Q: What does r2SCAN+rVV10 give for the etch step (*Si)2(*SiH)SiH + HCl(g) → (*Si)2SiHCl + *SiH2 (HCl breaking the Si-Si dimer bond; biaxially strained by +2%) on Si(100)-2×1 with the dangling bond of every dimer atom saturated by one H (1.23 nm² supercell)?
A: The Si-Cl distance at the transition state (a bond that the reaction forms) is 3.16 Å, the Si-H distance at the transition state (a bond that the reaction forms) is 1.72 Å, the Cl-H distance at the transition state (a bond that the reaction breaks) is 1.91 Å, the Si-Si distance at the transition state (a bond that the reaction breaks) is 2.92 Å and the lower bound on the transition state's imaginary frequency is 634 cm-1.

Task: estimate the r2SCAN+rVV10 result for the etch step (*O)Si(CH3)3 + HCl(g) → (*O)SiCl(CH3)2 + CH4(g) (HCl replacing CH3) on α-cristobalite SiO₂(101) surface with 2.4 trimethylsiloxy groups/nm² and 2.4 OH/nm² (surface unit cell of 1.63 nm²).
Answer: Si-Cl distance at the transition state (a bond that the reaction forms) 2.73 Å, C-H distance at the transition state (a bond that the reaction forms) 1.21 Å, Cl-H distance at the transition state (a bond that the reaction breaks) 1.84 Å, Si-C distance at the transition state (a bond that the reaction breaks) 2.21 Å and lower bound on the transition state's imaginary frequency 281 cm-1

Q: What does r2SCAN+rVV10 give for the etch step (*Ge)(*GeCl)(*Si)SiCl + HCl(g) → (*Ge)(*Si)SiCl2 + *GeHCl (HCl breaking the Si-Ge dimer bond) on Si₀.₅Ge₀.₅(100)-(2×1) with one Cl per dimer atom (surface unit cell of 1.22 nm²) (remark: one random arrangement of the alloy)?
A: The Si-Cl distance at the transition state (a bond that the reaction forms) is 2.32 Å, the Ge-H distance at the transition state (a bond that the reaction forms) is 1.96 Å, the Cl-H distance at the transition state (a bond that the reaction breaks) is 1.42 Å, the Si-Ge distance at the transition state (a bond that the reaction breaks) is 3.00 Å and the lower bound on the transition state's imaginary frequency is 771 cm-1.

Task: estimate the r2SCAN+rVV10 result for the reaction SiMe2Cl2 → SiC2H6* + Cl* + Cl* (SiMe2Cl2 = dichlorodimethylsilane) on clean (110) surface of tungsten (1.13 nm² surface unit cell).
Answer: Si-Cl distance at the transition state (a bond that the reaction breaks) 2.16 Å and lower bound on the transition state's imaginary frequency 167 cm-1